First-principles data

MgZn3O4 (Cm) by DFT (r2SCAN) → bulk modulus B0 143 GPa